Calculated properties

formula & case & theory & remark & result \\
\hline
an O vacancy with added NH near the interface of amorphous Al2O3 on amorphous In3GaZn2O8 & 0.4 Å into the amorphous In3GaZn2O8 from interface 1 & TASK & one site in one model; one charge is only metastable; the glass itself may hold the carrier; includes a wider rearrangement of the stack; the same calculation in HSE06 missed its lab check & thermodynamic transition level ε(+4/+3) relative to the valence band maximum of amorphous In₃GaZn₂O₈ -0.62 eV \\
near-interface oxygen vacancy in a-HfO₂/a-In₃GaZn₂O₈ & layer: amorphous In₃GaZn₂O₈, distance from interface 2: 5.5 Å, bonded atoms: 1 Ga + 1 In + 1 Zn & TASK & one site in one model; the glass itself may hold the carrier; a nearby site is lower; a lower state of another sort isn't counted; not converged with the cell's size; a lower structure may be missing; the same calculation in HSE06 missed its lab check & thermodynamic transition level ε(+2/0) relative to the valence band maximum of amorphous In₃GaZn₂O₈ 1.81 eV \\